Calculated properties

Task: estimate the DFT-r2SCAN result for V(O)^0 in tetragonal BaO2 (O-rich).
Answer: E_f (unrelaxed) 1.27 eV and ΔM_net 0.0 μ_B